The aluminum–nitrogen complex (Al(C)–N(C)) in diamond (carbon) was studied in r2SCAN, where its (+1/0) thermodynamic transition level above the valence band edge equals -0.17 eV, its (0/-1) thermodynamic transition level above the valence band edge equals 3.99 eV and its (-1/-2) thermodynamic transition level above the valence band edge equals 4.61 eV. Within PBE0, In on Zn's site next to interstitial H in wurtzite ZnO (P63mc) is found to have a (+2/0) thermodynamic transition level above the valence band edge of 2.83 eV. O vacancy in Li4InAsO6 (C2) (site 4c at 0.22 0.15 0.28) was studied in HSE06 (remark: further charges may be stable), where its (+2/0) thermodynamic transition level above the valence band edge equals 2.71 eV, its (+2/0) thermodynamic transition level below the conduction band edge equals 2.18 eV, its (0/-2) thermodynamic transition level above the valence band edge equals 4.37 eV and its (0/-2) thermodynamic transition level below the conduction band edge equals 0.52 eV. A magnesium-on-samarium substitution in rhombohedral samarium oxide fluoride was studied in r2SCAN with HSE06 band edges (remark: further charges may be stable; 4f levels left out), where its (0/-1) thermodynamic transition level above the valence band edge equals 1.42 eV and its (0/-1) thermodynamic transition level below the conduction band edge equals 4.82 eV. A magnesium-on-yttrium substitution in Y3ScO6 (No. 36) (site 8b at 0.2 0.39 0.05) was studied in HSE06, where its (+1/-1) thermodynamic transition level above the valence band edge equals 1.00 eV and its (+1/-1) thermodynamic transition level below the conduction band edge equals 4.39 eV. Within DD-RSH-CAM, O vacancy in La3GaO6 (Cmc21) (site 8b at 0.16 0.01 0.27) (remark: further charges may be stable) is found to have a (+2/+1) thermodynamic transition level above the valence band edge of 4.43 eV, a (+2/+1) thermodynamic transition level below the conduction band edge of 2.32 eV, a (+1/0) thermodynamic transition level above the valence band edge of 5.49 eV and a (+1/0) thermodynamic transition level below the conduction band edge of 1.25 eV. Within HSE06, a gadolinium-on-palladium substitution in palladium dinitrate (No. 14) (remark: 4f levels left out) is found to have a (+1/0) thermodynamic transition level above the valence band edge of 1.99 eV, a (+1/0) thermodynamic transition level below the conduction band edge of 1.55 eV, a (0/-1) thermodynamic transition level above the valence band edge of 2.88 eV and a (0/-1) thermodynamic transition level below the conduction band edge of 0.66 eV. Within r2SCAN with HSE06 band edges, Si vacancy in Mg2Si2AsP3 (C2) (remark: further charges may be stable) is found to have a (+2/+1) thermodynamic transition level above the valence band edge of 0.68 eV, a (+2/+1) thermodynamic transition level below the conduction band edge of 1.25 eV, a (+1/0) thermodynamic transition level above the valence band edge of 0.82 eV, a (+1/0) thermodynamic transition level below the conduction band edge of 1.11 eV, a (0/-2) thermodynamic transition level above the valence band edge of 1.87 eV and a (0/-2) thermodynamic transition level below the conduction band edge of 0.06 eV. Within HSE06, the germanium–oxygen complex (Ge(Si)–O(N)) in beta-trisilicon tetranitride is found to have a (+1/-1) thermodynamic transition level above the valence band edge of 2.97 eV and a (+1/-1) thermodynamic transition level below the conduction band edge of 2.80 eV. Within r2SCAN+rVV10 with HSE06 band edges, tellurium on the mercury site in mercury(II) telluride (No. 154) (remark: further charges may be stable) is found to have a (0/-2) thermodynamic transition level above the valence band edge of 0.61 eV and a (0/-2) thermodynamic transition level below the conduction band edge of 0.34 eV. N on C's site next to S on C's site in 4H-SiC (P63mc) was studied in r2SCAN (remark: at or just beyond a band edge in HSE06), where its (0/-1) thermodynamic transition level above the valence band edge equals 2.74 eV. Samarium on the lead site in Pb2SmAl3O8 (No. 224) was studied in DD-RSH-CAM (remark: further charges may be stable; The perfect crystal gains by a distortion that a defect or a carrier set off in another calculation, so it is probably unstable at 0 K, and these numbers are for the undistorted form; 4f levels left out), where its (+1/0) thermodynamic transition level above the valence band edge equals 4.68 eV, its (+1/0) thermodynamic transition level below the conduction band edge equals 0.58 eV, its (0/-1) thermodynamic transition level above the valence band edge equals 4.79 eV and its (0/-1) thermodynamic transition level below the conduction band edge equals 0.46 eV.